First-principles data

With r2SCAN, we obtain for Nb5O6 (P4/mmm) a formation energy of -2.3 eV/atom.

Calculations on Co7Ni2Al (P4/mmm) with r2SCAN yield a formation energy of -0.1 eV/atom.